compound & space group & method & result \\
\hline
Hg1 P1 S2 Se1 & #2 & r2SCAN+rVV10 & hole mass (at 18° from a) 0.56 m_e; hole mass (at 22° from [01−1]) 1.2 m_e; hole mass (at 14° from the normal to the ac plane) 2.2 m_e \\
C$_{7}$H$_{16}$N$_{2}$O$_{4}$ & #4 & r2SCAN+rVV10 & hole mass (along a) 1.7 m_e; hole mass (along b) 11 m_e \\
Ba$_{4}$Mn$_{3}$CmO$_{12}$ & #12 & r2SCAN+U & hole mass (along b) 1.8 m_e; hole mass (at 11° from c) 8.8 m_e; hole mass (at 11° from the normal to the bc plane) 32 m_e \\
F4 O2 Zn2 & #12 & r2SCAN+rVV10 & hole mass (along b) 49 m_e \\
UI2Br2 & C2/c & r2SCAN+rVV10 & hole mass (at 7° from [10−1]) 6.7 m_e; hole mass (at 26° from [101]) 11 m_e; hole mass (along b) 25 m_e \\
C10H16O4 & P21 & r2SCAN+rVV10 & hole mass (along b) 6.6 m_e; hole mass (at 9° from [101]) 12 m_e; hole mass (at 2° from [10−1]) 40 m_e \\
Ba2 Np1 O6 Y1 & #12 & r2SCAN meta-GGA & hole mass (at 11° from c) 4.6 m_e; hole mass (at 11° from the normal to the bc plane) 23 m_e; hole mass (along b) 40 m_e \\
Sc2GeTe4 & C2/m & r2SCAN+rVV10 & hole mass (at 10° from c) 0.32 m_e; hole mass (along b) 0.67 m_e; hole mass (at 10° from the normal to the bc plane) 1.2 m_e \\